First-principles data

formula	case	method	spread in axial thermal expansivity (largest minus smallest) from 300 to 1600 K, by molecular dynamics with an interatomic potential corrected by density functional theory [ppm/K]
C49 ZrSi₂	temperature: 1600	PET-MAD corrected by r2SCAN	5.4
L12 ZrPt₃	temperature: 1600	PET-MAD corrected by r2SCAN	0.0